{"compound": "Na2PtH6", "space_group": "Fm-3m", "system": "Na vacancy", "method": "r2SCAN with HSE06 band edges", "remark": "further charges may be stable", "zero phonon line (electron capture at charge 0) [eV]": 2.58, "relaxation energy (electron capture at charge 0) [eV]": 2.38, "mean phonon energy (electron capture at charge 0) [meV]": 59, "lower bound on the Huang Rhys factor (electron capture at charge 0)": 40.5, "classical barrier to nonradiative capture (electron capture at charge 0) [eV]": 0.00}
{"compound": "Zr₃TiO₈", "space_group": "No. 121", "system": "Ti on the Zr site (TiZr), 4d position, fractional coordinates 0, 0.5, 0.25", "method": "r2SCAN with HSE06 band edges", "remark": "further charges may be stable", "zero phonon line (hole capture at charge -1) [eV]": 4.25, "relaxation energy (hole capture at charge -1) [eV]": 0.90, "mean phonon energy (hole capture at charge -1) [meV]": 74, "lower bound on the Huang Rhys factor (hole capture at charge -1)": 12.1, "classical barrier to nonradiative capture (hole capture at charge -1) [eV]": 3.11, "emission peak if radiative (hole capture at charge -1) [eV]": 3.35}
{"compound": "Na5Hf2F13", "space_group": "C2/m", "system": "interstitial F", "method": "r2SCAN with HSE06 band edges", "remark": "further charges may be stable", "zero phonon line (electron capture at charge 0) [eV]": 5.50, "relaxation energy (electron capture at charge 0) [eV]": 2.56, "mean phonon energy (electron capture at charge 0) [meV]": 35, "lower bound on the Huang Rhys factor (electron capture at charge 0)": 72.9, "classical barrier to nonradiative capture (electron capture at charge 0) [eV]": 0.84, "emission peak if radiative (electron capture at charge 0) [eV]": 2.94}
{"compound": "Cd3SiO5", "space_group": "P4/nmm", "system": "O vacancy, site 2c at 0.25 0.25 0.89", "method": "r2SCAN with HSE06 band edges", "remark": "further charges may be stable", "zero phonon line (hole capture at charge +1) [eV]": 1.93, "relaxation energy (hole capture at charge +1) [eV]": 0.99, "mean phonon energy (hole capture at charge +1) [meV]": 33, "lower bound on the Huang Rhys factor (hole capture at charge +1)": 29.9, "classical barrier to nonradiative capture (hole capture at charge +1) [eV]": 0.22, "emission peak if radiative (hole capture at charge +1) [eV]": 0.94}